Computed values

We ran harmonic transition-state theory on RPBE//rev-vdW-DF2 on the reaction CH3CHCH2* → CH2CHCH2* + H* on Al/Cu-terminated θ-CuAl2(101) (remark: the reactant is unbound in this method, so this means little) and found that its 200 °C forward rate constant, log10(k/s⁻¹) is 8.5, its 300 °C forward rate constant, log10(k/s⁻¹) is 9.4 and its 400 °C forward rate constant, log10(k/s⁻¹) is 10.1. When the reaction SiH4* → SiH3* + H* on Ni/Si-terminated NiSi(111) precovered with 1.7 CH2CHCH2 per nm² (1.16 nm² cell) is calculated with harmonic transition-state theory on rev-vdW-DF2 (remark: this method missed its lab check on clean surfaces' barriers; it may split as it lands), the 200 °C forward rate constant, log10(k/s⁻¹) is 11.4, the 300 °C forward rate constant, log10(k/s⁻¹) is 11.5 and the 400 °C forward rate constant, log10(k/s⁻¹) is 11.6.